Simulation summary

| Formula | Symmetry | Case | Functional | Remark | Result |
|---|---|---|---|---|---|
| In2Sc3La2N7 | R3m, #160 | - | MACE-MPA-0 (machine-learned potential) | - | bulk modulus B 160 GPa |
| Au4Mg2SeS7 | P1, #1 | - | LDA | doubtful: it includes the strain energy of another functional's geometry | formation energy referenced to the I41/a phases of MgAu2Se4 and MgAu2S4 2.938 meV/atom |
| NiMgO2 | I41/amd, #141 | -1% (001) biaxial strain | PBEsol | not the ground state | near-Fermi-level density of states (DOS, window half-width ≈ 0.2 eV) 0.278 states/eV per atom; degree of spin polarisation around EF -29.37 %; largest local magnetic moment (spin contribution) 1.349 μB; E_strain 2.112 meV/atom; average in-plane stress (σxx + σyy)/2 (tensile > 0) -3.629 GPa |
| BiZrSc | I4/mmm, #139 | - | HSE06 | without LO-TO splitting | top zone-centre optical mode 232 cm⁻¹ |
| Lu2C3N6 | R-3c, #167 | - | r2SCAN | - | static dielectric constant κ 8.4 |
| α-Ga4GeO8 | - | - | PBEsol | - | computed direct band gap 2.285 eV |
| InBSb2 | P-4m2 | +1% uniaxial strain along [100] | HSE06 | - | average volume per atom 25.7 A^3/atom |
| RbNaZnF6 | P312 | on the lattice of RbNaHgF6 | PBEsol | doubtful: a missing or small moment may come from starting with too little spin, or none; without LO-TO splitting | top zone-centre optical mode 452 cm⁻¹ |
| Zr3SeTe5 | P3m1 | -0.8% biaxial strain in the (0001) plane | rVV10 | - | average volume per atom 30.2 A^3/atom |
| BeMgGe2P4 | I-4, #82 | constrained to the MgBeSn2P4 lattice | HSEsol | - | computed direct band gap 1.722 eV |
| MgLiSc4 | P-1, #2 | - | HSE06 | - | formation enthalpy 0.03 eV atom⁻¹ |
| NaLaHfO4 | P4/nmm | - | r2SCAN | - | computed energy gap 3.76 eV |